Computed values

a-GaZnO (Ga:Zn = 2:1), O atom (bonded to 2 Ga and 1 Zn; 3.97 Å from the defect) at interstitial H (charge +1; as a hydroxyl; nearest metals Zn at 2.3 Å, Ga at 2.4 Å, Ga at 2.9 Å, Zn at 3.0 Å and Ga at 3.1 Å) by HSE06 on r2SCAN geometries (remark: such values missed their lab check; a learned potential made the glass; includes a lasting rearrangement of the glass) -> ¹⁷O quadrupole coupling constant (C_Q) 5.80 MHz